DFT results

r2SCAN with HSE06 band edges predicts that phosphorus-site iodine in GaAl3P4 (space group P-43m) (alloy with an ordered atomic arrangement) (remark: such peaks were too low in GaN) has an emission peak if radiative (hole capture at charge 0) of 1.44 eV. r2SCAN with HSE06 band edges + a polaron self-interaction correction predicts that silicon-site strontium in zircon-type ZrSiO4 (remark: a charge may not be stable; such peaks were too low in GaN) has an emission peak if radiative (electron capture at charge -1) of 2.24 eV. r2SCAN+rVV10 with HSE06 band edges gives Rh on Cd's site in Mg3CdTe4 (space group P-43m) (an ordered alloy) (remark: such peaks were too low in GaN) an emission peak if radiative (hole capture at charge -1) of 1.62 eV. r2SCAN+rVV10 with HSE06 band edges gives phosphorus in an interstitial position in rock-salt PbS (remark: a lower state may be missing; such peaks were too low in GaN; this method missed its lab check on levels) an emission peak if radiative (electron capture at charge 0) of 0.28 eV. r2SCAN with HSE06 band edges + a polaron self-interaction correction gives Sc on Ge's site in rutile GeO2 (space group P42/mnm) (remark: such peaks were too low in GaN; this method missed its lab check on levels) an emission peak if radiative (electron capture at charge 0) of 2.04 eV. r2SCAN with HSE06 band edges + a polaron self-interaction correction gives zinc-site bismuth in MgZn7Se8 (space group F-43m) (atomically ordered alloy, substitution at the 4b Wyckoff site, 4 neighbouring Se atoms, average site–Se distance 2.47 Å) (remark: such peaks were too low in GaN) an emission peak if radiative (hole capture at charge 0) of 1.37 eV. r2SCAN+rVV10 with HSE06 band edges predicts that argon in an interstitial position in MgZnSe2 (space group P-4m2) (alloy with an ordered atomic arrangement) (remark: the carriers may be the host's own; a lower state may be missing; such peaks were too low in GaN) has an emission peak if radiative (electron capture at charge +2) of 0.73 eV. r2SCAN with HSE06 band edges gives Pd on Al's site in YAl3N4 (space group Cm) (an ordered alloy, on the 2a site with 4 N neighbours at a mean 1.95 Å) (remark: such peaks were too low in GaN) an emission peak if radiative (hole capture at charge -1) of 1.40 eV. r2SCAN with HSE06 band edges gives phosphorus-site boron in Ga3AlP4 (space group P-43m) (alloy with an ordered atomic arrangement) (remark: such peaks were too low in GaN) an emission peak if radiative (electron capture at charge -1) of 1.16 eV. r2SCAN with HSE06 band edges predicts that boron-site lithium in zinc-blende BP (remark: such peaks were too low in GaN) has an emission peak if radiative (electron capture at charge 0) of 1.07 eV.